First-principles data

With DD-PBE0 on HSE06 geometries, we obtain for a pair made of a substitutional Sn impurity at the Hf site and a substitutional C impurity at the O site in monoclinic HfO2 in #14 (charge -1, spin 1/2, on the O site with 4 Hf at a mean 2.20 Å, about C1 symmetry, nucleus: O with 4 Hf at 2.14 to 2.23 Å, 2.73 Å from the atom with the most spin) (remark: this charge is never the stable one) a ¹⁷O isotropic hyperfine coupling constant of -6.90 MHz, an A_dip(¹⁷O) (A∥ = A_iso + 2A_dip) of -3.85 MHz, an e²qQ/h for ¹⁷O of -0.77 MHz and a ∫(ρ↑ − ρ↓) dV over the atom's Voronoi cell of 0.023 electrons. With rev-vdW-DF2 on r²SCAN+rVV10 geometries, we obtain for one Br atom on free-standing monolayer h-BN with a six-atom hole (one ring) (where it lands) a total spin magnetic moment of 1 μB. With PBEsol ΔSCF on r²SCAN+rVV10 geometries, we obtain for a Nb atom (bonded to 5 Cl, and to O of the surface) of intact adsorbed NbCl5 on trimethylsilylated α-cristobalite SiO2(101) (2.4 OSiMe3/nm², 2.4 OH/nm²) (adsorbed at a surface density of 0.61 × 10¹⁴ per cm²) (remark: its lab check passed, but had no case like this; one of several forms of this termination; its calibration, in a metal, may not carry over; less sure, as electrons probably drifted into a level that the hole pulls down; less sure for a transition metal in a compound) a BE(Nb 3d5/2) relative to E_vac of the surface prior to adsorption (single-line experimental calibration) of 212.34 eV. Calculations on adsorbed N2O on the Si0.5Ge0.5(100)-2×1 surface with singly Cl-terminated dimers (one Cl per dimer atom) (coverage 0.82 per nm², reacted: split into N2 (unbound) and O (on Si), 1 N-O bond opened) with ωB97M-V//r²SCAN+rVV10 (remark: not checked against measurements; one random arrangement of the alloy; other products may be lower) yield a reactive adsorption energy from the gas (negative if exothermic) of -4.91 eV. Calculations on the reaction Ge-Se + HBr → Ge-Br + H-Se of one molecule with one Ge-Se bond in non-crystalline GeSe2 (local geometry of one site selected for a low transition state: Ge–Se 2.5 Å, Ge–Se–Ge 93°, 3 Se nearest neighbours at the attacked Ge, 2 Ge at the leaving Se) with r²SCAN+rVV10 (remark: a learned potential made the glass) yield a zero-point correction ΔE_ZPE for the intact molecule adjacent to the bond before reaction (vs. isolated molecule and pristine glass) of 0.03 eV, a ΔZPE‡ relative to the separated gas molecule and glass host of -0.02 eV and a zero-point vibrational energy correction to the reaction energy (isolated molecule and bare glass as reactants) of 0.05 eV. With DD-PBE0 on HSE06 geometries, we obtain for a pair made of a substitutional N dopant and a substitutional Mg dopant in C in #227 (charge 0, spin 1/2, about Cs symmetry, nucleus: C with 4 C at 1.52 to 1.55 Å, 2.29 Å from the atom with the most spin) an isotropic HFCC for ¹³C of 29.2 MHz, a dipolar ¹³C hyperfine coupling constant T (A∥ = a_iso + 2T) of 5.16 MHz and a ∫(ρ↑ − ρ↓) dV over the atom's Voronoi cell of 0.039 electrons. With TASK, we obtain for an O vacancy near the interface of amorphous La2O3 on amorphous SiO2 (2.4 Å into the amorphous La2O3 from interface 1, at a site bonded to 3 La) (remark: one site in one model; not converged with the cell's size; a broken-symmetry spin state; the same calculation in HSE06 missed its lab check) an effective Hubbard correlation energy U of the defect at charge -1 of 0.39 eV. Calculations on aqueous-phase Sc(OH)F(H2O)-OSc(OH)2(H2O) (prior to attack on the bond marked by the dash) with ωB97M-V/SMD//B3LYP-D4 yield a Wiberg bond order (WBO) of the scandium–oxygen bond to the leaving group of 0.48, a charge of the central Sc in Knizia's intrinsic atomic orbital scheme of 1.51 e, an IAO partial charge of the leaving oxygen atom of -0.85 e, a HOMO energy of -10.914 eV and an E_LUMO (possibly a diffuse state) of 0.464 eV. With binary-encounter-Bethe (BEB) theory on G0W0 levels//ωB97X-D3(BJ), we obtain for gaseous MgCp(NHMe) (name: (cyclopentadienyl)(methylamido)magnesium) (remark: not checked against measurements) a total electron-impact ionization cross section at 8 eV of 0.0396 Å², a total electron-impact ionization cross section at 10 eV of 0.824 Å², a total electron-impact ionization cross section at 12 eV of 2.05 Å², a total electron-impact ionization cross section at 15 eV of 4.36 Å², a total electron-impact ionization cross section at 20 eV of 8.88 Å² and a total electron-impact ionization cross section at 30 eV of 15.2 Å². Calculations on HCO/Ir(111) with 1.9 EtCp nm⁻² preadsorbed (simulation cell of 1.61 nm² in the surface plane) with optB88-vdW//rev-vdW-DF2 (remark: the same calculation in rev-vdW-DF2 missed its lab check on clean surfaces; the clean surface's cell may differ in width) yield a coverage-induced change in adsorption energy from the clean surface (positive if weaker) of 0.07 eV. With LC-ωPBE-D3(BJ)/SMD//B3LYP-D4, we obtain for aqueous Si-O scission with OH⁻ as the etching species (SiF3-OSiH3 cluster for SiO2) (microsolvated by 6 extra waters, 1 mol/L etchant, associative route) (remark: this method missed its lab check) a ΔG of the reactant complex vs. separated reactants (25 °C) of 33.1 kJ/mol, a relative Gibbs energy of intermediate 1 (adduct, 25 °C, separated reactants = 0) of -76.3 kJ/mol, a ΔG(separated reactants → transition state 2) for forming the Si–O bond at 25 °C of -47.0 kJ/mol, a relative Gibbs energy of the adduct INT2 (25 °C, separated reactants as zero) of -54.6 kJ/mol, an Int3 adduct free energy vs. free reactants (25 °C) of -29.0 kJ/mol and a ΔG_IM4 relative to the sum of the isolated reactants (adduct, T = 25 °C) of -38.5 kJ/mol. With BEEF-vdW on rev-vdW-DF2 geometries, we obtain for an ordered monolayer of the carboxylic acid C12H24O3 (R-COOH → RCOO* + H*, R = 11-hydroxyundecyl, H* on a surface anion) on clean AlN(10-10) surface (areal density 3.24 nm⁻², 1-molecule supercell) (remark: this kind of calculation missed its lab check; such changes were mostly too negative) a ΔWF upon coating (vacuum-level offset, band bending not included) of -1.20 eV.